1. hexagonal Lu₃KF₁₀ (P6₃mc): DFT-r2SCAN formation enthalpy -4.2 eV atom⁻¹
2. monoclinic Ba₂N₂F (C2/c): DFT-r2SCAN formation enthalpy -1.7 eV atom⁻¹
3. Ca4Al2Si2O11 (C2): DFT-r2SCAN formation enthalpy -3.3 eV atom⁻¹
4. monoclinic MgAg₂CaF₆ (P2₁/c): DFT-r2SCAN formation enthalpy -2.9 eV atom⁻¹
5. Pb5I2F8 (R3m): r2SCAN+rVV10 formation enthalpy -2.2 eV atom⁻¹
6. NaGaCl4 (P212121): r2SCAN+rVV10 formation enthalpy -1.7 eV atom⁻¹
7. orthorhombic GaCuTeS (I2₁2₁2₁): DFT-r2SCAN formation enthalpy -0.5 eV atom⁻¹
8. rhombohedral RuCa₃NaO₆ (R3̄c): DFT-r2SCAN formation enthalpy -2.5 eV atom⁻¹
9. Ba3AlAs3 (Cmce): r2SCAN+rVV10 formation enthalpy -1.3 eV atom⁻¹
10. orthorhombic Ta₂CaN₄ (Cmcm): DFT-r2SCAN formation enthalpy -1.4 eV atom⁻¹
11. cubic perovskite rubidium magnesium fluoride (Pm3̄m): DFT-r2SCAN formation enthalpy -3.5 eV atom⁻¹
12. DyCl3 (Cmcm): r2SCAN+rVV10 formation enthalpy -2.7 eV atom⁻¹; vs measured: formation enthalpy -977 kJ/mol, or -2.53 eV/atom (γ, PuBr3 type, 298 K)